Task: estimate the RPBE on r2SCAN geometries result for Au diffusion by exchange with a vacancy in trinickel silicide in Pm-3m, No. 221 (occupying the Ni lattice site, associated with a missing Ni atom) (remark: not checked against measurements).
Answer: solute–vacancy binding enthalpy at 0 K (positive when the pair is bound) 0.36 eV

Task: estimate the DFT (r2SCAN) result for the point defect Au(Ga) in CuAu-I ordered InGaAs₂ in P-4m2, No. 115 (alternating In and Ga (001) planes (real alloy largely random), charge state 0) (remark: such values missed their lab check; one k-point can split like atoms by about 0.3 eV).
Answer: initial-state ΔBE(As 3d) w.r.t. perfect crystal (one atom at r = 2.5 Å from defect center, 3rd highest value of 3 site types at this r) -0.02 eV, As 3d binding-energy shift from the defect-free crystal in the initial-state approximation (average of 2 atoms 2.5 Å from the defect center, 2nd highest shift of 3 distinct groups at that distance) 0.07 eV, initial-state As 3d core-level binding-energy shift relative to the perfect crystal (single atom 2.5 Å from the defect center, highest value among 3 inequivalent sites at that distance) 0.18 eV and initial-state As 3d core-level binding energy shift relative to the pristine crystal for an atom 4.9 Å from the defect center -0.05 eV

Q: What does transition-state theory on PBEsol give for a single F adatom on Mo(100) (remark: the same calculation in r2SCAN+rVV10 missed its lab check on barriers; a lower route may have been missed)?
A: The Γ_hop per path in the easiest direction at 25 °C is 1.9e+09 s⁻¹, the Γ_hop per path in the easiest direction at 100 °C is 1e+10 s⁻¹, the Γ_hop per path in the easiest direction at 250 °C is 6.5e+10 s⁻¹ and the Γ_hop per path in the easiest direction at 400 °C is 1.9e+11 s⁻¹.

Task: estimate the DFT (r2SCAN) result for tetragonal (P42/nmc) ZrO2 with Ce on 6.25% of the cation sites (clamped to the polar phase's (111) plane at +1% biaxial strain, in its own lowest orientation, one quasi-random Zr30Ce2O64 cell) (remark: the same calculation in r2SCAN+rVV10 missed its lab check).
Answer: relative energy (polar Pca2_1 film = 0) 19.5 meV per formula unit

Q: What does optB88-vdW//rev-vdW-DF2 give for SiF₄(ads) → SiF₃(ads) + F(ads) on CoSi₂(110) with mixed Co/Si termination (remark: not checked against measurements)?
A: The reaction energy for separately adsorbed reactants and products is -0.41 eV.

Q: What does a collision-limit estimate on ωB97M-V//PBE0-D3(BJ) give for the gas-phase reaction [Lu(OMe)3]2 → 2 Lu(OMe)3 (remark: not checked against measurements)?
A: The common logarithm of an upper bound on the high-pressure-limit rate constant in s⁻¹ at 200 °C is -11.6, the common logarithm of an upper bound on the high-pressure-limit rate constant in s⁻¹ at 300 °C is -6.1 and the common logarithm of an upper bound on the high-pressure-limit rate constant in s⁻¹ at 400 °C is -2.3.

Task: estimate the DFT (r2SCAN) result for an O atom (bonded to 2 In and 2 Zn at 1.98 to 2.20 Å) in a-In-Zn-O (cation ratio In:Zn = 1:5) (quenched structure 3, no defects) (remark: such values missed their lab check; a learned potential made the glass; the sign means little, as η is near 1).
Answer: ¹⁷O QCC (C_Q) -2.89 MHz and asymmetry η_Q of the quadrupole coupling tensor 0.95

Q: What does hybrid DFT (HSE06) give for F on N's site with added H near the interface of Al2O3 on GaN(0001) (4.7 Å inside GaN from interface 1, Al₂O₃/GaN on the (0001) Ga face) (remark: one site in one model; its depth differs with its charge; this method missed its lab check)?
A: The thermodynamic charge transition level ε(+3/+1) referenced to the GaN valence band maximum is 1.38 eV.

Q: What does DFT (r2SCAN) give for (O₂)_i in a-InZnO (In:Zn = 1:1) (at a site beside a void where it rests at charge 0 as a triplet O2 molecule, with O bonded to In at 2.58 Å, and O bonded to Zn at 2.19 Å, Fermi level at the conduction band minimum, against O2 gas) (remark: a learned potential made the glass; not checked against measurements, and a related check on crystals missed; without dispersion; one site in one model; in a larger cell the conduction band may take its electrons)?
A: The E_form, charge state -2 is 1.01 eV.

Task: estimate the r2SCAN+rVV10 result for the etch step (*Ge)2GeBr2 + H2O(g) → (*Ge)GeBr2(OH) + *GeH (H2O breaking the Ge-Ge back bond; once the site has reacted with 1 Br2) on (2×1)-reconstructed Ge(100) surface with each dimer atom capped by a single Br (1.28 nm² surface cell) (remark: this method missed its lab check on barriers; a higher saddle may lie on the way; includes the strain of a crowded layer; one ligand starts as a bridge to another atom; other bonds change too; the saddle covers only a later part of the step; the saddle covers only part of the step).
Answer: reverse activation barrier 0.71 eV

Q: What does DFT (r2SCAN) give for CdTe (F-43m) with N replacing 6.25% of the Te atoms (9.0×10²⁰ cm⁻³) (regular array of uncharged dopant atoms, r2SCAN+rVV10-optimized cell of the undoped host, spin-orbit effects omitted) (remark: not checked against measurements)?
A: The number of valence-band holes per acceptor is 1.

Q: What does a collision-limit estimate on ωB97M-V//PBE0-D3(BJ) give for the gas-phase reaction Sr(NEt2)2 → Sr(NEt2) + NEt2 (remark: not checked against measurements)?
A: The common logarithm of an upper bound on the high-pressure-limit rate constant in s⁻¹ at 400 °C is -1.8.

Q: What does rev-vdW-DF2 give for Al(N(CH₃)₂)Cl₂ on the Al/Ru-terminated RuAl(110) surface?
A: The ΔZPE of adsorption is -0.09 eV, the total net Bader charge summed over the adsorbate atoms is 0.01 e, the Δφ on adsorption at 1.01 nm² per adsorbate is -0.31 eV and the maximum harmonic vibrational wavenumber of the adsorbate is 3032 cm⁻¹.

Task: estimate the r2SCAN-D4/SMD//B3LYP-D4 result for Ge-Ge bond cleavage in Ge(GeH₃)(OH)₂-GeH₃ (a cluster model of germanium) by HF₂⁻ in aqueous solution (4 extra explicit H2O, [etchant] = 1 M, associative pathway) (remark: this method missed its lab check).
Answer: ΔG(separated reactants → product complex) at 25 °C 8.1 kJ mol⁻¹

Q: What does TASK give for a regular O atom (as a self-trapping site) near the interface of amorphous HfO2 on amorphous InGaZn4O7 (mixed Ga/In/Zn coordination (1/1/1), 2.3 Å inside a-InGaZn₄O₇ from interface 1) (remark: one site in one model; shallow levels aren't counted)?
A: The most stable charge state over the full E_F range of the a-InGaZn₄O₇ bandgap is 0.00 e.

Task: estimate the r2SCAN on r2SCAN+rVV10 geometries result for the reaction B-N + HBr → B-Br + H-N of one molecule with one B-N bond in amorphous sp²-bonded BN (at one 1.48 Å bond picked as typical, with the attacked B bonded to 3 N, and the leaving N to 3 B at angles of 105° and 108° to the bond) (remark: not checked against measurements; the glass is a bond-switching model).
Answer: reactant complex energy with respect to the isolated molecule and the empty glass 0.42 eV

Task: estimate the RPBE//rev-vdW-DF2 result for the reaction Rh(CH2CHCHCH2)(Cp)* → Rh(CH2CHCCH2)(Cp)* + H* on Rh(111) precovered with 5.7 NH per nm² (surface cell area 1.57 nm²) (remark: an adsorbate's ring lies on the surface, and has nearly left its metal; an adsorbed state may be short-lived; the reactant is unbound in this method, so this means little).
Answer: forward barrier E_a,fwd, referenced to the adsorbed reactant 1.53 eV

Task: estimate the RPBE result for diffusion of the pair of substitutional S and a vacancy on Si sites in bulk C54 TiSi2 (remark: the same calculation in r2SCAN missed its lab check).
Answer: activation barrier for migration 0.89 eV

Q: What does r2SCAN+rVV10 give for the reaction Al-O-H* + ZrCl4 → Al-O-ZrCl3* + HCl (next cycle's ligand exchange; following O-H* + AlMe3 → O-AlMe2* + CH4 and then O-AlMe2* + H2O → O-AlMe(OH)* + CH4 and then O-AlMe(OH)* + H2O → O-Al(OH)2* + CH4; the grafted Al is bonded to one O and one OH of the surface) on hydroxylated α-cristobalite SiO₂(101) (single silanols, 4.9 OH/nm²) (1.63 nm² supercell) (remark: the starting surface has a lower form; charges from the smooth valence density)?
A: The Bader partial charge q of the O reaction center in the transition state is -1.39 e, the Bader partial charge q of the H reaction center in the transition state is 0.45 e, the Bader partial charge q of the Zr reaction center in the transition state is 2.48 e and the Bader partial charge q of the Cl reaction center in the transition state is -0.44 e.

Q: What does detailed balance with unit sticking on RPBE//rev-vdW-DF2 give for ZnF2 adsorbed on Pt(111) (remark: the same calculation in rev-vdW-DF2 missed its lab check on binding energies)?
A: The log10 of the desorption rate constant in s⁻¹ at 200 °C is 10.8, the log10 of the desorption rate constant in s⁻¹ at 300 °C is 11.4 and the log10 of the desorption rate constant in s⁻¹ at 400 °C is 11.8.

Task: estimate the DD-RSH-CAM result for the point defect Clᵢ in cubic lanthanum oxide in Ia-3, No. 206 (remark: this charge state isn't settled).
Answer: shortest Cl–O bond length, q = +3 1.55 angstrom and shortest Cl–O bond length, q = +2 1.63 angstrom

Q: What does hybrid DFT (HSE06) give for Ta on Hf's site next to Y on Hf's site in monoclinic HfO2 in P21/c (charge -1, spin 1/2, about C1 symmetry, nucleus: Hf with 7 O at 2.06 to 2.25 Å, 3.43 Å from the atom with the most spin) (remark: hardly checked against measurements for such a metal; the isotropic part lacks core polarization)?
A: The Hf-177 isotropic HFCC is 10.8 MHz and the dipolar ¹⁷⁷Hf hyperfine coupling constant T (A∥ = a_iso + 2T) is 0.29 MHz.

Q: What does RPBE give for a Σ5 (310)[001] symmetric tilt boundary in fcc Cu containing interstitial H (GB coverage of one H atom per 0.20 nm², uniaxial strain along the GB normal at 0 K with no lateral strain, 40-site bicrystal supercell, shortest dimension 3.6 Å, 12 Å between GBs, zero strain at the solute-free bicrystal length, positive in tension) (remark: not fully relaxed)?
A: The normal component of stress at 14.25% extension is 7.5 GPa and the normal component of stress at 15% extension is 7.3 GPa.

Q: What does PBEsol on HSE06 geometries give for a nearest-neighbor Nb(Zr)–Hᵢ pair in monoclinic zirconia in P2₁/c, No. 14 (charge -1, spin 1/2, about C1 symmetry, nucleus: O with 3 Zr at 2.09 to 2.25 Å, 1 H at 2.16 Å and 1 Nb at 2.18 Å, 2.18 Å from the atom with the most spin)?
A: The isotropic ¹⁷O hyperfine constant A_iso is 3.33 MHz, the anisotropic ¹⁷O hyperfine coupling constant b (A∥ = a + 2b) is -2.81 MHz, the ¹⁷O C_Q is -1.44 MHz and the net spin within the atom's Voronoi cell is 0.026 electrons.